Compound & Space group & System & Method & Remark & Result \\
\hline
monoclinic ordered In$_{0.625}$Ga$_{0.375}$P & C2/m, no. 12 & - & DFT-r2SCAN & doubtful & N(E) within ~0.4 eV of E$_{F}$ 0.420 states/eV per atom \\
trigonal Ta$_{3}$Mn$_{5}$Co$_{3}$Zn & P3m1, no. 156 & - & DFT-HSE06 & doubtful: it includes the strain energy of another functional's geometry & E$_{form}$ 0.6 eV/atom \\
SO2 & Aea2 & - & DFT-r2SCAN & - & calculated band gap E$_{g}$ 3.2 eV \\
trigonal ZrVS$_{2}$Se$_{2}$ & P$\bar{3}$m1, no. 164 & +1% biaxial strain parallel to (0001) & rev-vdW-DF2 & - & spin polarisation of the electronic states near the Fermi level 63.22 %; highest spin moment of any atom 1.140 μ_B; energy relative to the unstrained structure 1.578 meV/atom; mean in-plane stress σ$_{∥}$ (positive = tensile) 1.282 GPa \\
orthorhombic Sc$_{8}$AsPBi$_{6}$ & Immm, no. 71 & +0.5% biaxial strain parallel to (100) & DFT-r2SCAN & - & calculated band gap E$_{g}$ 0.0 eV \\
monoclinic In$_{2}$Ga$_{3}$P$_{4}$Sb & Cm, no. 8 & uniaxial strain ε = +1.2% along [010] & DFT-r2SCAN & doubtful & electron effective mass 0.08 mₑ \\
orthorhombic Ti$_{2}$Pd$_{2}$InSb & Ama2, no. 40 & external pressure of 2.5 GPa & DFT-r2SCAN & - & calculated band gap E$_{g}$ 0.5 eV \\
tetragonal Cr$_{6}$AlSi & P4/mmm, no. 123 & - & DFT-PBEsol & doubtful & V/N 12 A^3/atom \\
orthorhombic PdCoCu$_{4}$ & Pmmm, no. 47 & - & EAM (force field) & - & V/N 12 A^3/atom \\
monoclinic Ag$_{4}$Bi & C2/m, no. 12 & - & DFT-r2SCAN & - & N(E) within ~0.2 eV of E$_{F}$ 0.257 states/eV per atom; G$_{H}$ 15.37 GPa; VRH Young's modulus 43.36 GPa; Poisson's ratio ν$_{H}$ in the Hill approximation 0.411; longitudinal sound velocity v$_{l}$ (polycrystalline) 3.081 km/s; transverse sound velocity v$_{t}$ of the polycrystalline aggregate 1.198 km/s \\
tetragonal NbRu$_{2}$Cu & P4/mmm, no. 123 & - & DFT-r2SCAN & - & volumetric mass density 10.61 g/cm^3; mean NN distance 2.674 angstrom; lattice parameter along the a axis 3.940 angstrom; unit cell dimension c 3.615 angstrom; ⟨d$_{NN}$⟩ (Cu site, 12-fold coordination) 2.711 angstrom \\
Ta2Fe3Al & P4/mmm & - & PET-OMat-S (machine-learned potential) & without LO-TO splitting & ω$_{max}$(Γ) 359 1/cm \\
MgCu2SiSe4 & I-42m & - & r²SCAN0 & - & calculated band gap E$_{g}$ 3.0 eV \\
rhombohedral ZrSn$_{3}$S$_{7}$Se & R3m, no. 160 & - & MACE-MPA-0 (machine-learned potential) & - & c$_{44}$ 18.41 GPa; Poisson's ratio ν$_{H}$ in the Hill approximation 0.242; longitudinal sound velocity v$_{l}$ (polycrystalline) 3.911 km/s; transverse sound velocity v$_{t}$ of the polycrystalline aggregate 2.282 km/s; Debye temperature from elastic constants 258.8 K \\
tetragonal SrAuIn$_{3}$ & I4mm, no. 107 & - & DFT-PBEsol & - & V/N 26 A^3/atom \\
monoclinic RhLiZnGa & Pm, no. 6 & uniaxial strain ε = +1.5% along [001] & DFT-r2SCAN & - & V/N 14 A^3/atom \\
hexagonal Fe$_{4}$PtNi & P6/mmm, no. 191 & -2% biaxial strain parallel to (0001) & DFT-PBEsol & - & out-of-plane strain normal to (0001) 0.891 % \\
hexagonal CaZnSn & P6$_{3}$/mmc, no. 194 & - & DFT-r2SCAN & - & N(E) within ~0.2 eV of E$_{F}$ 0.170 states/eV per atom \\
rhombohedral SrPdBi$_{2}$O$_{6}$ & R3, no. 146 & - & DFT-PBEsol & doubtful & static dielectric constant κ 34 \\
monoclinic ZrSnPtSe$_{3}$Te$_{3}$ & Cm, no. 8 & (100) plane strained biaxially by +2.4%, remaining dimensions unchanged & r²SCAN+D3(BJ) & - & mean NN distance 2.711 angstrom; shortest Pt–neighbor distance in the first coordination shell 2.537 angstrom; longest Pt–X distance (X = first-shell neighbor) 2.688 angstrom \\
LuAuTe2 & R-3m & - & DFT-r2SCAN & - & volumetric mass density 9.340 g/cm^3; mean NN distance 3.025 angstrom; lattice parameter along the a axis 4.334 angstrom; unit cell dimension c 20.57 angstrom; ⟨d$_{NN}$⟩ (Lu site, 6-fold coordination) 3.050 angstrom \\
TiW2Al2 & P4/mbm & - & optB88-vdW & - & V/N 16 A^3/atom \\
rhombohedral CS$_{14}$ & R$\bar{3}$m, no. 166 & external pressure of 1 GPa & rVV10 & - & calculated band gap E$_{g}$ 2.0 eV \\
orthorhombic Ti$_{3}$WAlCo & Amm2, no. 38 & - & DFT-r2SCAN & - & volumetric mass density 7.477 g/cm^3; mean NN distance 2.659 angstrom; lattice parameter along the a axis 6.154 angstrom; lattice constant b 4.472 angstrom; unit cell dimension c 13.34 angstrom; average W-site bond length (first coordination sphere) 2.800 angstrom \\